Calculated properties

| crystal | space group | experiment | method | result |
|---|---|---|---|---|
| ZnHf2O5 | Cmcm | - | HSE | computed minimum direct energy gap 5.71 eV; computed band-gap energy (incl. SOC) 5.69 eV; D_calc 7.77 g/cm3; decomposition energy (negative if stable) 66 meV per atom |
| Y₂CuGe₄O₁₂ | #2 | - | HSE | computed minimum direct energy gap 4.60 eV; computed band-gap energy (incl. SOC) 4.30 eV |
| SrPo (strontium polonide) | #225 | density = 6.3 g/cm³ (halite type) | HSE | computed minimum direct energy gap 2.34 eV; D_calc 6.13 g/cm3; decomposition energy (negative if stable) -354 meV per atom |
| CuIn₂PS₂ | #119 | - | HSE | computed minimum direct energy gap 0.91 eV; computed band-gap energy (incl. SOC) 0.91 eV |
| GaSiO₃ | #88 | - | r2SCANh | computed minimum direct energy gap 4.37 eV; computed band-gap energy (incl. SOC) 4.35 eV; D_calc 3.08 g/cm3; decomposition energy (negative if stable) 134 meV per atom |
| zincblende beryllium sulfide | #216 | - | HSE | computed minimum direct energy gap 6.80 eV |
| In₃GaO₆ | #206 | - | HSE | computed minimum direct energy gap 2.87 eV; computed band-gap energy (incl. SOC) 2.79 eV; D_calc 6.94 g/cm3; decomposition energy (negative if stable) 45 meV per atom |
| LiAlTe₂ (lithium aluminum telluride) | #122 | - | HSE | computed minimum direct energy gap 3.08 eV |
| Sr4Os6O19 | I23 | - | HSE | computed minimum direct energy gap 1.23 eV |
| GaTa₃O₉ | #51 | - | HSE | computed minimum direct energy gap 4.37 eV; computed band-gap energy (incl. SOC) 4.29 eV |
| defect chalcopyrite cadmium gallium telluride | - | density = 5.77 g/cm³ (defect chalcopyrite) | r2SCANh | computed minimum direct energy gap 2.11 eV; computed band-gap energy (incl. SOC) 1.81 eV; D_calc 5.53 g/cm3; decomposition energy (negative if stable) -17 meV per atom |
| scheelite-type sodium perrhenate | - | - | HSE | computed minimum direct energy gap 5.14 eV |